Calculated properties

| crystal | space group | case | functional | result |
|---|---|---|---|---|
| Al3 N1 P2 | P-4m2, no. 115 | -1.5% [001] uniaxial strain | DFT (r2SCAN) | strain energy per atom 1.066 meV/atom; uniaxial stress (+ tensile, − compressive) -1.319 GPa |
| dolomite-type SrMgC2O6 | - | under biaxial strain of +2% in the (0001) plane, other dimensions fixed | r2SCAN+D3(BJ) | strain energy per atom 7.344 meV/atom; average in-plane stress (tensile positive) 4.948 GPa |